Calculated properties

- Na on top of Si(111): r2SCAN with HSE06 band edges (remark: this method failed a lab check: a barrier's change between two contacts on one III–V crystal; this method failed a lab check: a barrier's change between two nitrides or other such compounds on Si or Ge) electron barrier 0.752 eV, hole barrier 0.367 eV; vs expt.: Na on Si: Schottky barrier for electrons 0.43 eV (300 K, n-type)
- Pb on top of Ge(111): r2SCAN with HSE06 band edges electron barrier 0.729 eV, hole barrier -0.0760 eV; vs expt.: Pb on Ge: Schottky barrier for electrons 0.38 eV (300 K)
- P63/mmc Ti2AlC(0001) on F-43m InP(111)B: r2SCAN+rVV10 with HSE06 band edges (remark: this method failed a lab check: a barrier's change between two metals on one substrate) electron barrier 0.275 eV, hole barrier 1.11 eV
- LaCu₂(101̄1)/AgScO₂(0001) interface: r2SCAN+rVV10 with HSE06 band edges (remark: this method failed a lab check: a barrier's change between two metals on one substrate) electron barrier 0.215 eV, hole barrier 3.31 eV
- Au(100)/CaS(100) interface: r2SCAN+rVV10 with HSE06 band edges (remark: this method failed a lab check: a barrier's change between two metals on one substrate) electron barrier 1.46 eV, hole barrier 1.94 eV
- P4/mmm TiAl(101) on Cmc21 Ag5SbS4(110): r2SCAN+rVV10 with HSE06 band edges (remark: this method failed a lab check: a barrier's change between two metals on one substrate) electron barrier 0.518 eV, hole barrier 0.962 eV
- Im-3m Li(110) on P63mc AlN(10-10): r2SCAN+rVV10 with HSE06 band edges (remark: this method failed a lab check: a barrier's change between two metals on one substrate) electron barrier 2.57 eV, hole barrier 3.08 eV
- Fm-3m Cu(100) on C2/c CaAl4O7(100): r2SCAN+rVV10 with HSE06 band edges (remark: this method failed a lab check: a barrier's change between two metals on one substrate) electron barrier 2.05 eV, hole barrier 3.83 eV
- Fm-3m Au(111) on P4/nmm CaHCl(001): r2SCAN+rVV10 with HSE06 band edges (remark: this method failed a lab check: a barrier's change between two metals on one substrate) electron barrier 2.33 eV, hole barrier 2.60 eV
- RuAl(100)/CoO(100) interface: r2SCAN+rVV10 with HSE06 band edges (remark: this method failed a lab check: a barrier's change between two metals on one substrate) electron barrier 2.06 eV, hole barrier 1.55 eV
- Pt(100)/Y₂GeO₅(201̄) interface: r2SCAN+rVV10 with HSE06 band edges (remark: this method failed a lab check: a barrier's change between two metals on one substrate) electron barrier 2.97 eV, hole barrier 2.90 eV
- Ag(110)/Sc₂Te₃(001) interface: r2SCAN+rVV10 with HSE06 band edges (remark: this method failed a lab check: a barrier's change between two metals on one substrate) electron barrier 0.141 eV, hole barrier 0.187 eV